| Compound | Symmetry | Case | Method | Result | lab value |
|---|---|---|---|---|---|
| Pt₄Y₂LaBa | Pmmn, No. 59 | - | r2SCAN meta-GGA | E_form -1.18 eV/atom | - |
| CaYZn4 | Imm2 | (031) surface | r2SCAN meta-GGA | surface energy 1.12 J m-2 | - |
| Sn₂Pb₂Zr₉C₆ | C2/m, No. 12 | - | r2SCAN meta-GGA | mean atomic volume 17.2 Å³/atom | - |
| ZnSeO4 | Pnma | - | r2SCAN+rVV10 | E_form -1.08 eV/atom | ZnSeO4 (phase not stated): formation enthalpy = -674 kJ/mol |
| SrBiGeOHSe₃ | C2/m, No. 12 | - | the single-layer tool (HSE06, on r2SCAN+rVV10's structure) | HSE06 band gap of the free-standing monolayer 0.90 eV | - |
| Ir3Si4 | I4122 | - | DFT (PBEsol) | mean atomic volume 14.8 Å³/atom | - |
| ReTeSe | F-43m, No. 216 | - | r2SCAN+rVV10 | magnetization M 0.00 μB/atom | - |
| MgCuF₆ | P-1, No. 2 | - | r2SCAN+rVV10 | incompressibility 49 GPa | - |
| KSrRh3PtBi4 | Pm | - | r2SCAN+rVV10 | mean atomic volume 24.3 Å³/atom | - |
| Sn₂Fe₄B | I4/mcm, No. 140 | - | r2SCAN meta-GGA | E_form 0.00 eV/atom | - |
| LiLaO₃ | P2₁/c, No. 14 | - | r2SCAN meta-GGA | G 32 GPa; E-modulus 86 GPa | - |
| ilmenite NaSbO3 | R-3 | interstitial H | the study of a defect in DD-RSH-CAM (with r2SCAN's lattice and size correction) | H⁺ interstitial formation energy for EF at the top of the valence band (DD-RSH-CAM, chemical potential set by H₂ gas) -3.97 eV | - |
| Pb₂Na₂TeSe₂ | R3m, No. 160 | - | HSE06 with spin-orbit coupling | difference between the direct and fundamental band gaps (HSE06+SOC) 0.11 eV; SOC-induced band gap narrowing (HSE06) 0.54 eV | - |
| BiPbKTeO₆ | P2, No. 3 | - | r2SCAN meta-GGA | magnetization M 0.00 μB/atom | - |
| SnPdF₈ | P-1, No. 2 | - | r2SCAN+rVV10 | G 20 GPa; E-modulus 49 GPa | - |
| HfAg₂BaS₄ | I222, No. 23 | - | r2SCAN meta-GGA | magnetization M 0.00 μB/atom | - |